First-principles data

ordered LiTa0.5Nb0.5O3 (space group #146), +2.4% biaxial strain in the (0001) plane, other dimensions held
functional: PBEsol
m_e*: 1.17 m_e

Zn2ScAl3O8 (space group #166)
functional: PBEsol
m_e*: 0.35 m_e

BaAl2HfO6 (space group Imm2)
functional: RPBE
m_e*: 1.66 m_e

Al3B3N5As (space group #38)
functional: rev-vdW-DF2
m_e*: 0.40 m_e